beta-tungsten monoboride (Cmcm, #63), +1% [001] uniaxial strain by PET-MAD-S 1.6 (machine-learned potential) (remark: without LO-TO splitting) => ω_max(Γ) 632 cm^-1
Ti3Mo5 (Fmmm, #69) by DFT-PBEsol => elastic Debye temperature θD 363.4 K
AsNS2F6 (C2/m), at 1 GPa by HISS => calculated min. direct gap 3.532 eV
InAlBi2 (I-42d, #122) by PET-MAD-S 1.6 (machine-learned potential) (remark: without LO-TO splitting) => ω_max(Γ) 289 cm^-1
Nb3CN2 (Cm, #8) by DFT-PBEsol (remark: without LO-TO splitting) => ω_max(Γ) 652 cm^-1
GaSiP (R3m) by PBEsol on HSE06 bands + spin-orbit coupling => isotropic average of the electron mobility at room temperature 158.5 cm²/(V s), μe,ab (300 K) 211.8 cm²/(V s), electron mobility along the c axis at room temperature 51.93 cm²/(V s), 300 K hole mobility μp, avg. over crystal directions 389.1 cm²/(V s), basal-plane μp at room temperature 455.6 cm²/(V s), 300 K hole mobility along the crystallographic c axis 255.9 cm²/(V s)
HfSn2S4Se2 (Cm, #8) by r²SCAN+D3(BJ) => unit-cell parameter a 19.33 Å, b-axis length 3.698 Å, c 6.069 Å, crystal density 5.375 g cm⁻³, mean NN distance 2.571 Å, lattice angle β of the conventional cell 90.68 deg
TiMo2Pt2Al3 (P4mm, #99) by WC => mean density of states in a window of roughly ±0.2 eV centred on EF 0.553 states/eV per atom